Calculated properties

Mg2Zn4S3Te3 (space group Cm), Au substituting for Zn (next to 1 S and 3 Te), 1 in 12 by optB86b-vdW (remark: doubtful: it includes the strain energy of another functional's geometry) → substitution energy 1.57 eV
Li6F5Cl (space group P2/m), O substituting for F (site 2 of 3), 1 in 10 by PBE (remark: doubtful) → net spin moment of the cell 0.999 μB
AgI (space group I$\bar{4}$m2), substitutional Se on the I site, under +3% of biaxial strain in the (001) plane, 1 in 16 by PBE → lattice constant a 4.827 Å, lattice constant c 6.185 Å, mean distance from the doped site to its 4 nearest neighbours 2.569 Å, change in volume per atom -2.039 %
ordered WHf$_{0.5}$Ti$_{0.5}$O$_{4}$ (space group Pmmm) by r2SCAN (remark: doubtful: the cell and its end members may not have kept one structure) → energy of mixing from WTiO4 and WHfO4 in the Pmmm structure 3.630 meV/atom
TiGeO$_{4}$ (001) surface (space group I4$_{1}$/a), 5.1 Å film by PBEsol → mean distance to the nearest neighbour 1.814 Å, distance between the film's outermost nuclei 4.224 Å, shortest distance between two atoms 1.781 Å
CoSBr (space group Pmmn) by rVV10 → density of states within about 0.2 eV of the Fermi level 0.274 states/eV per atom
Ge$_{5}$Si$_{9}$ (space group R3m), substitutional P on the Ge site (site 1 of 5), 1 in 15 by PBEsol → substitution energy 0.30 eV
ScInAlN$_{3}$ (space group Imm2) by PBE → volume 11.1 Å³/atom
BeZn$_{5}$O$_{6}$ (space group P31m) by LDA → electron effective mass 0.20 m_e
MoReS$_{2}$Te$_{2}$ (110) surface (space group Imm2), 10.0 Å film by r2SCAN+rVV10 → theoretical band gap 0.20 eV
zinc-blende CuCl (space group F-43m), (110) surface, 11.2 Å film by PBE → ionization potential 5.62 eV
HfGeO$_{4}$ (space group P2$_{1}$/c) by LDA (remark: doubtful: it includes the strain energy of another functional's geometry) → formation energy -2.86 eV/atom